Q: What does a collision-limit estimate on ωB97M(2)//PBE0-D3(BJ) with Lindemann falloff give for the gas-phase reaction SiCl3CH3 → CH3 + SiCl3 (remark: not checked against measurements)?
A: The log k upper limit (base 10, k in s⁻¹) at 300 °C and 100 Pa N2 is -17.9.

Q: What does PBEsol give for Ta at the (11-24)[1-100] symmetric tilt grain boundary in hcp Ru (1.55 solute atoms per nm²) (remark: the same calculation in r2SCAN missed its lab check)?
A: The segregation energy at the most stable site, relative to the most stable site in bulk Ru (negative = bound) is -0.52 eV.

Q: What does binary-encounter-Bethe (BEB) theory on Hartree-Fock orbitals with an ωB97M-V threshold give for gaseous SiMe2(OMe) (name: methoxodimethylsilicon) (remark: not checked against measurements)?
A: The electron-impact ionisation rate coefficient for Maxwellian electrons at kT = 2 eV is 6.3e-16 m³/s, the electron-impact ionisation rate coefficient for Maxwellian electrons at kT = 3 eV is 3.5e-15 m³/s, the electron-impact ionisation rate coefficient for Maxwellian electrons at kT = 5 eV is 1.9e-14 m³/s and the electron-impact ionisation rate coefficient for Maxwellian electrons at kT = 10 eV is 9.2e-14 m³/s.

Task: estimate the r2SCAN with HSE06 band edges + a polaron self-interaction correction result for Li on the Si site (LiSi) in sinoite (disilicon dinitride oxide) (each chemical potential set to the energy per atom of the pure element) (remark: not checked against measurements).
Answer: midgap formation energy 5.51 eV and favoured charge state with the Fermi energy at the middle of the band gap -2 e